| Formula | Symmetry | System | Theory | Remark | Result |
|---|---|---|---|---|---|
| ZrMnAu4 | C2/m | - | r2SCAN+rVV10 | - | magnetic moment 0.7 μB/atom |
| cubic NbPtNi4 | F-43m | - | r2SCAN-L | - | density of states within about 0.2 eV of the Fermi level 0.782 states/eV per atom |
| rhombohedral Ge6SiC | R3m | uniaxial strain ε = +1% along [0001] | PBEsol | without LO-TO splitting | highest zone-center phonon 716 cm-1 |
| rhombohedral ordered In0.125Ga0.375Al0.5As | R3m | - | PBEsol | - | lowest optical phonon at the zone centre (negative if imaginary) 29.33 cm⁻¹ |